Simulation summary

* GaNO₄ in P3₁21: HSE06@PBE calculated band gap Eg 6.2 eV
* SrSnO₃ in Imma: MACE-MPA-0+D3(BJ) (machine-learned potential) ΔE relative to Pm-3m -43.30 meV atom⁻¹
* chalcopyrite CdSiP₂: DFT-PBE hole effective mass mh* harmonically averaged over directions 0.257 mₑ; vs observed: hole mass 0.7 m_e (chalcopyrite)
* Sc₂Ge₂Te₅ in P-3m1: DFT-HSE06 calculated band gap Eg 1.0 eV
* RbCa₄AsO₃ in P-6m2, at the lattice parameters of KCa₄AsO₃: DFT-r2SCAN hole effective mass mh* harmonically averaged over directions 2.276 mₑ
* WTiC2 in P3m1, on the lattice of WSiC2: DFT-PBE average distance from each atom to its closest neighbor 1.965 angstrom, mean distance d_avg of the 4 nearest atoms from the Ti site 1.971 angstrom
* Au in Fm-3m: DFT (LDA) bulk modulus 193 GPa; vs observed: bulk modulus 172 GPa
* Mn6AlGaC2 in Fm-3m, -1.6% uniaxial strain along [111]: CHGNet 0.3.0 (machine-learned potential) volume per atom 11 Å3/atom
* TiCoGe in P-62m, biaxially strained by -1.2% in the (11-20) plane: PET-OMat-S (machine-learned potential) volume per atom 14 Å3/atom
* rock salt ZrC in Fm-3m: DFT-PBEsol heat of formation -0.9 eV atom⁻¹; vs observed: formation enthalpy -45 kcal/mol (298 K)
* Ga₂SeS in P-6m2: PBE+D3(BJ) (remark: doubtful) density 4.538 g/cm^3, cell parameter along the c axis 15.61 angstrom
* orthorhombic tridymite (SiO₂) in C222₁, uniaxial [001] strain of +2%: MACE-MPA-0 (machine-learned potential) E(ε) − E(0) 1.317 meV atom⁻¹, uniaxial stress (+ tensile, − compressive) 1.233 GPa